| Formula | Symmetry | Case | Theory | Remark | Result |
|---|---|---|---|---|---|
| Sr2OsRuFe2Si4 | C222 | - | LDA | not the ground state | DOS within ~0.2 eV of E_F 0.871 states/eV per atom; DOS spin polarization near E_F -44.69 %; maximum local spin moment 1.293 Bohr magnetons |
| SrHOCl | P63mc | - | SCAN+rVV10 | - | mean atomic volume 18 Å3/atom |
| AgCuAl2Se4 | I-42m | - | HSE06 | - | computed minimum direct band gap 1.784 eV; harmonic mean of the directional hole effective masses 0.424 m_0 |
| AgMnInTe3 | P1 | +3% biaxial strain in the (100) plane, other dimensions held | PET-OMat-S (machine-learned potential) | - | highest Gamma-point phonon wavenumber of the calculated cell 170.7 1/cm; energy difference ΔE with respect to the unstrained lattice 13.93 meV/atom; half-trace of the in-plane stress tensor (compression negative) 2.068 GPa |
| V2ZnCu | P4mm | on the lattice of V2AuCu | AM05 | - | DOS within ~0.2 eV of E_F 1.030 states/eV per atom; average v_F 3.183 10⁵ m/s |
| V2MoRu | P4/mmm | - | r²SCAN+SOC | - | DOS within ~0.2 eV of E_F 0.449 states/eV per atom; average v_F 4.682 10⁵ m/s |
| MgGa2Se2Te2 | P1 | - | PBEsol | - | mean atomic volume 28 Å3/atom |
| PtIn2 | Fm-3m | biaxially strained by -1.2% in the (111) plane | HSE06 | - | DOS within ~0.2 eV of E_F 0.325 states/eV per atom; average v_F 13.34 10⁵ m/s; energy difference ΔE with respect to the unstrained lattice 3.611 meV/atom; half-trace of the in-plane stress tensor (compression negative) -2.244 GPa |